DFT results

With r²SCAN, with a core hole, we obtain for BaMnS2 [Pnma, no. 62] (element: S) a site-averaged sulfur 2p3/2 XPS binding energy calculated with a core hole of 160.50 eV and a largest S 2p3/2 core-level shift between any two sites of 0.03 eV.